Ba2CuNiO4 [#12], -3% biaxial strain in the (001) plane, other dimensions held by SCAN0 → computed band gap E_g 4.0 eV
Hg4ZnS4Se [#160] by DFT-PBEsol → cell volume per atom 25 Å³/atom
AgZn2Al [I-4m2] by DFT-HSE06 → c44 -1.94 GPa
Sr2CaLaIr [#123] by AM05 → electronic DOS in a window of about ±0.2 eV centered on the Fermi energy 0.727 states/eV per atom
Ba2Pb2As2O [I4/mmm] by SOGGA → cell volume per atom 28 Å³/atom
Ni2CuZn [#12], on the lattice of Ir2CuZn by DFT-r2SCAN → average nearest-neighbor distance 2.611 Å, mean distance d_avg of the 12 nearest atoms from the Ni site 2.672 Å
TaRuBi [F-43m], on the lattice of TaRuSb by DFT (LDA) → computed band gap E_g 0.7 eV
AgAuN4Te2 [#2], +1.5% uniaxial strain along [010] by rVV10 (remark: without LO-TO splitting) → ω_max(Γ) 2293 cm-1
Ti3C [Immm] by MACE-MPA-0 (machine-learned potential) → lowest zone-center optical phonon frequency (negative if imaginary) 136.5 cm-1
LiPd2Cu9 [P-3m1] by DFT-HSE06 → lowest zone-center optical phonon frequency (negative if imaginary) 83.45 cm-1
LiInSSe [#24], +3% uniaxial strain along [100] by DFT-r2SCAN → lowest zone-center optical phonon frequency (negative if imaginary) 78.01 cm-1, average electronic part of the relative permittivity 4.965, n_avg (long-wavelength limit, mean over directions) 2.228
TaNbBi2 [#25], -2% biaxial strain in the (010) plane by PET-MAD-S 1.6 (machine-learned potential) → cell volume per atom 22 Å³/atom
NbSiP [P4/nmm], +3% shear strain between [001] and [110] by TPSS → electronic DOS in a window of about ±0.2 eV centered on the Fermi energy 0.200 states/eV per atom, energy relative to the unstrained structure 1.807 meV/atom, tangential stress 1.723 GPa
Na2PbGeCl6 [#146] by WC (remark: doubtful: it includes the strain energy of another functional's geometry) → ΔE_f -1.3 eV per atom
MgLa2YN [#123] by SevenNet-l3i5 (machine-learned potential) → Hill shear modulus 19.18 GPa, modulus of elasticity (Hill average) 51.08 GPa, c11 114.2 GPa, c12 38.61 GPa, c13 40.76 GPa, c33 44.40 GPa
PbGe4SSe4 [#160] by PET-OMat-S (machine-learned potential) (remark: without LO-TO splitting) → ω_max(Γ) 236 cm-1
Cu3O [#162], at 3 GPa by DFT-HSE06 (remark: doubtful) → computed band gap E_g 0.3 eV
Ba2AsI [#166] by DFT-r2SCAN → electron effective mass 0.45 m₀
Sr2Ca2AsS2Cl [Imm2] by r2SCAN+D3(BJ)-ATM → computed E_g^dir 1.490 eV
NaGeP [#186] by DFT-PBEsol → computed E_g^dir 1.335 eV
MgGeN2 (magnesium germanium nitride) [#166], -1% uniaxial strain along [11-20] by DFT-PBEsol → a-axis length 2.963 Å, c 14.93 Å, D_calc 5.521 g/cm^3, average nearest-neighbor distance 2.067 Å, shortest Ge nearest-neighbour distance 2.027 Å, maximum distance from Ge to its first-shell neighbors 2.052 Å [experiment: unstrained MgGeN2 (Pna21): density 4.41 g/cm³ (X-ray density, X-ray powder diffraction)]
Hg3Zn5S8 [#156] by DFT-HSE06 → computed E_g^dir 1.352 eV
Al2O3 (alumina) [#194] by DD-PBE0 → computed E_g^dir 7.819 eV [experiment: Al2O3 (α (corundum), R-3c): band gap 9.0 eV (approximate value)]
BaYF5 [#123], -2.25% biaxial strain in the (001) plane by r2SCAN+D3(BJ) → computed E_g^dir 7.346 eV
Ta6C5 [#12] by DFT-r2SCAN → a-axis length 5.445 Å, cell length b 9.443 Å, c 5.440 Å, D_calc 14.45 g/cm^3, average nearest-neighbor distance 2.154 Å, β angle of the conventional unit cell 109.7 deg
Sr3PdAs4 [#71] by DFT-HSE06 → cell volume per atom 27 Å³/atom
Sc2GaP [#63], -1% biaxial strain in the (001) plane by DFT-r2SCAN → lowest zone-center optical phonon frequency (negative if imaginary) 83.77 cm-1
Ga4AlBP6 [#156] by optB88-vdW (remark: doubtful: the cell isn't fully relaxed) → cell volume per atom 20 Å³/atom
RbNa2P [#59] by PBEsol+D3(BJ) → ΔE_f -0.4 eV per atom
MgCd3S4 [R3m] by DFT-r2SCAN → D_calc 4.115 g/cm^3, average nearest-neighbor distance 2.508 Å, a-axis length 4.119 Å, c 40.35 Å, mean distance d_avg of the 4 nearest atoms from the S site 2.523 Å
Hf8Rh2AgAu [#139], -1% biaxial strain in the (110) plane by DFT-HSE06 → cell volume per atom 20 Å³/atom
Cd2Ga2S5 [#164] by r2SCAN+D3(BJ) → computed band gap E_g 0.9 eV